We ran r²SCAN on the point defect $\mathrm{Cu_{Hf}}$ in baddeleyite-type hafnium(IV) oxide (μ$_{tot}$(q = 0) = 1 μB, μ$_{tot}$(q = -1) = 2 μB, q = 0 in a metastable atomic configuration) (remark: the same atoms are lower as another defect; may be a broken-symmetry spin state; the spin is unsure; from an extrapolated curve; such values missed their lab check) and found that its Franck–Condon relaxation energy in charge state 0 after a vertical transition from charge state -1 is 0.63 eV and its S$_{HR}$ in charge state 0, from the geometry of charge state -1 is 20.